{"formula": "orthorhombic NiCo₄Ru", "sg": "Amm2", "case": "(010) surface, 5.0 Å thick film", "xc": "MACE-MPA-0 (machine-learned potential)", "surface energy γ [J/m²]": 2.51}
{"formula": "cubic Zn₄SSe₃", "sg": "P4̄3m", "case": "neutral Zn-site vacancy, supercell size: 32 atoms, reference: pure elements", "xc": "DFT (PBEsol)", "defect formation enthalpy ΔHf [eV]": 3.35}
{"formula": "α-MoNiO₄", "case": "Ni-site In (site 2 of 2), substituted fraction x = 1/4", "xc": "HISS", "calculated widest band gap in the vicinity of the Fermi level [eV]": 3.547, "calculated HOMO-LUMO energy gap ΔEHL [eV]": 0.000, "total spin moment per cell [μ_B]": 5, "maximum site-projected spin moment [μ_B]": 1.775, "observed": "undoped MoNiO4 (C2/m): band gap 2.2 eV"}
{"formula": "trigonal Sn₂NiPd", "sg": "P3̄m1", "xc": "MACE-MPA-0 (machine-learned potential)", "stiffness matrix element C44 [GPa]": 56.36, "Poisson's ratio (Voigt–Reuss–Hill average)": 0.332, "speed of sound (longitudinal, polycrystalline) [km/s]": 4.010, "aggregate shear-wave velocity VS [km/s]": 2.010, "θD^el [K]": 250.5}
{"formula": "CoTeI", "sg": "C2/m", "case": "sheet, 1 layer", "xc": "HSEsol", "conduction band minimum below the vacuum level [eV]": 4.01}
{"formula": "triclinic PtCuF₆", "sg": "P1̄", "case": "Pt-site vanadium, substituted fraction x = 1/6", "xc": "r2SCAN meta-GGA", "total spin moment per cell [μ_B]": 5}
{"formula": "monoclinic SnGeSe₄", "sg": "P2/m", "xc": "rev-vdW-DF2", "electronic density of states near the Fermi level (within about 0.2 eV) [states/eV per atom]": 0.226}
{"formula": "orthorhombic AuNaO₂", "sg": "Cmcm", "xc": "HISS", "calculated smallest direct gap [eV]": 4.476}
{"formula": "orthorhombic RhMoTi₃", "sg": "Cmcm", "xc": "TM", "electronic density of states near the Fermi level (within about 0.2 eV) [states/eV per atom]": 1.005}
{"formula": "trigonal Ga₆N₄PAs", "sg": "P3m1", "case": "neutral Ga-site vacancy (site 1 of 6), calculated in a cell of 36 atoms", "xc": "DFT-LDA", "remark": "doubtful: the moment doesn't fit the electron count, so bands are partly filled on this k-mesh", "calculated HOMO-LUMO energy gap ΔEHL [eV]": 0.000}
{"formula": "tetragonal GaAl₇Pd₈", "sg": "I4/mmm", "case": "closely spaced dopants", "xc": "DFT (PBEsol)", "electronic density of states near the Fermi level (within about 0.4 eV) [states/eV per atom]": 0.339, "defect pairing energy (negative when pairing is favourable) [eV]": -0.003}
{"formula": "SrGeN2", "sg": "I-42d", "xc": "PET-OMat-S (machine-learned potential)", "lowest q = 0 optical phonon frequency ν_opt (minus sign if imaginary) [cm^-1]": 111.9}